Simulation summary

| crystal | symmetry | method | remark | surface energy [J/m2] |
|---|---|---|---|---|
| tetragonal Mg8Cd7PbSn16P32 (121) surface | P-4 | r2SCAN | perhaps lowered by a distortion | 0.77 |